Crystal; Symmetry; Method; Remark; Energy relative to the composition-weighted average of Sr4PbSe5 and Sr4PbTe5 in their I4/m forms [meV atom⁻¹]
Pb1 Se2 Sr4 Te3; Cm, monoclinic; HSE06; doubtful: it includes the strain energy of another functional's geometry; 17.14